With r²SCAN+rVV10, we obtain for a free-standing (001) film of 6 cation layers cut from polar orthorhombic (Pca21) HfO2 (polar axis c, 1×2 cell, with 2 × (OH⁻ added on the positive face and H⁺ added on the negative face), doped with 1 Y for Hf and 1 interstitial H per 52 Å² cell, dopants in the outermost cation layer at the polarization's positive face) (remark: not checked against measurements) a solution energy (taking up bixbyite Y2O3 and H2O and giving off monoclinic HfO2) of -1.386 eV per Y.
With LDA on r²SCAN+rVV10 geometries, we obtain for an isolated slab with 6 metal-atom layers built from bulk P21/c Hf₀.₅Zr₀.₅O₂ in the (1̄11) orientation (Hf and Zr in alternate planes, bare, doped with 2 Y for Hf and 1 O vacancy per 44 Å² cell, dopants in the outermost cation layer) (remark: not checked against measurements) a doping reaction energy (reactant: bixbyite Y₂O₃, by-product: monoclinic HfO₂) of -0.405 eV per Y and a doping-induced change in the vacuum level difference (dopant-side surface minus opposite surface) of -1.07 eV.
With r²SCAN+rVV10, we obtain for a free-standing ZrO₂ slab (parent phase: polar orthorhombic Pca21, orientation: (100), cation layers: 6) (polar axis along c, 1×2 supercell, clean surfaces, 2 Y substituting for Zr in the outermost cation layer, 1 O vacancy, both per 51 Å² supercell) (remark: not checked against measurements; the doped film is only metastable) a doping reaction energy (reactant: bixbyite Y₂O₃, by-product: monoclinic ZrO₂) of 0.235 eV per Y and a doping-induced change in the vacuum level difference (dopant-side surface minus opposite surface) of -0.93 eV.